{"formula": "reaction Ru(cod)(CO)2* → Ru(CO)2* + cod* on Ru(0001)", "case": "cod: 1,5-cyclooctadiene", "xc": "r²SCAN+rVV10//rev-vdW-DF2", "remark": "this method puts whole depositions too far uphill", "reaction energy relative to isolated adsorbed species, without coadsorbate interactions [eV]": -0.22}